DFT results

HT-clinoenstatite MgSiO₃ | DFT (PBE) | low-frequency dielectric constant: 7 [observed: MgSiO3 (enstatite, Pbca): static permittivity = 8.23]
orthorhombic HfV₃O₈ [Pmm2, #25] | CHGNet 0.3.0 (machine-learned potential) | lowest Γ-point phonon frequency excluding acoustic modes (imaginary reported as negative): -266.8 cm-1
tetragonal BaPbO3 [I4/mcm] | PBEsol0 | calculated bandgap: 1.1 eV
tetragonal Mn₃Se₂ [P4mm, #99], [100]–[001] shear strain: +2.25% | DFT (PBE) | magnetization M: 1.2 μB per atom
Ti2RuFeO6 [R3], -1.5% uniaxial strain along [11-20] | BLYP | calculated lowest direct band-gap energy E_dir: 0.630 eV
ZrCoP [F-43m] | DFT (r2SCAN) | lowest Γ-point phonon frequency excluding acoustic modes (imaginary reported as negative): 259.4 cm-1
cubic SrCl₂ | DFT (PBEsol) | isotropic Poisson ratio (VRH): 0.327 | vL (polycrystal): 4.288 km/s | aggregate shear-wave velocity VS: 2.173 km/s | Debye temperature from elastic constants: 240.3 K [observed: Poisson's ratio = 0.327 (fluorite, single crystal, 298 K, isotropic Hill average from single-crystal elastic constants, Brillouin scattering), longitudinal speed of sound = 4.152 km/s (fluorite, 300 K, isotropic Hill average from single-crystal constants, pulse ultrasonic elastic constants), transverse speed of sound = 2.173 km/s (fluorite, single crystal, 298 K, isotropic Hill average from single-crystal elastic constants, Brillouin scattering), Debye temperature = 236.7 K (fluorite, single crystal, 298 K, from elastic constants, isotropic Hill average from single-crystal elastic constants, Brillouin scattering)]
hexagonal Ta₂NbN₃ [P-6, #174], (10-10)-plane biaxial strain: +1% | DFT (PBEsol) | average volume per atom: 11 Å3/atom